Calculated properties

## InGaS3 (R3c), Pb substituting for Ga, 1 in 8
HSE results
total spin moment per cell: 1 μB
largest single-site spin moment (m_max): 0.093 μB

## RbCsTeBr6 (F-43m), neutral point defect V_Rb, periodic cell with 36 atoms
r²SCAN results
total spin moment per cell: 0.999 μB
largest single-site spin moment (m_max): 0.030 μB

## 2H-WSe2, neutral point defect V_W, periodic cell with 24 atoms
r2SCAN+rVV10 results
remark: doubtful: the moment doesn't fit the electron count, so bands are partly filled on this k-mesh
total spin moment per cell: 1.875 μB
largest single-site spin moment (m_max): 0.290 μB

## Li3PO4 (P-43n), Hg substituting for Li, 1 in 12
GGA-PBEsol results
total spin moment per cell: 0.968 μB
largest single-site spin moment (m_max): 0.375 μB

## β-Si3N4, point defect Sb_Si, on 1 of 12 sublattice sites
MS2 results
remark: doubtful
total spin moment per cell: 0.500 μB
largest single-site spin moment (m_max): 0.091 μB

## Al2Ga3InN6 (P3m1), neutral point defect H_i, periodic cell with 36 atoms
PBE+D3 results
remark: doubtful
total spin moment per cell: 0.122 μB
largest single-site spin moment (m_max): 0.041 μB

## Ge5SiN8 (I-4), point defect In_Ge (site 2 of 2), on 1 of 10 sublattice sites
LDA results
total spin moment per cell: 1 μB
largest single-site spin moment (m_max): 0.291 μB

## AlInN2 (I-42d), point defect Pb_In, on 1 of 8 sublattice sites
r²SCAN results
remark: doubtful
total spin moment per cell: 0.375 μB
largest single-site spin moment (m_max): 0.062 μB

## sinoite (Si2N2O), neutral point defect V_Si, periodic cell with 30 atoms
GGA-PBEsol results
total spin moment per cell: 4.001 μB
largest single-site spin moment (m_max): 0.613 μB

## NiCuPt (F-43m), neutral point defect V_Pt, periodic cell with 24 atoms
rSCAN results
total spin moment per cell: 7.569 μB
largest single-site spin moment (m_max): 1.046 μB

## TiSiC2 (P3m1), point defect N_C (site 3 of 6), 4.17% N substitution
RPBE results
remark: doubtful
total spin moment per cell: 0.121 μB
largest single-site spin moment (m_max): 0.014 μB

## rhombohedral FeBiO3 (R3c), point defect Mn_Fe, on 1 of 6 sublattice sites
GGA-PBE results
total spin moment per cell: 1 μB
largest single-site spin moment (m_max): 3.706 μB

## GaInN2 (Pmc21), neutral point defect V_Ga, periodic cell with 32 atoms
RPBE results
total spin moment per cell: 3 μB
largest single-site spin moment (m_max): 0.587 μB

## TiZrS4 (P-3m1), neutral point defect V_Zr, periodic cell with 24 atoms
vdW-DF-C09 results
remark: doubtful: the moment doesn't fit the electron count, so bands are partly filled on this k-mesh
total spin moment per cell: 1.788 μB
largest single-site spin moment (m_max): 0.265 μB

## InGa2N3 (Cm), Cd substituting for In (site 1 of 2), 1 in 4
PBE+D3(BJ) results
remark: doubtful
total spin moment per cell: 0.146 μB
largest single-site spin moment (m_max): 0.071 μB

## Sc7AlN8 (C2/m), neutral Sc vacancy (site 1 of 4), 32-atom cell
r²SCAN results
remark: doubtful: the moment doesn't fit the electron count, so bands are partly filled on this k-mesh
total spin moment per cell: 1.272 μB
largest single-site spin moment (m_max): 0.244 μB